With HSE06 on r²SCAN geometries, we obtain for an In atom (with a share of the trapped electrons; neighbours O at 2.10, 2.14, 2.16 and 2.55 Å; nearest metal Ga at 2.70 Å; 3.01 Å from the defect) at interstitial H (charge -1; as a hydroxyl; nearest metals Zn at 2.4 Å, Zn at 2.4 Å, Ga at 2.7 Å, In at 3.0 Å and Zn at 3.4 Å) in InGaZnO4 in a low-density amorphous state at 5.24 g/cm³ (remark: such values missed their lab check, which had only other elements; a learned potential made the glass; metals trap two of the electrons, and in HSE06 such forms are almost never as stable as charge +1; includes a lasting rearrangement of the glass) a C_Q(¹¹⁵In) of -333 MHz and a η_Q of 0.22.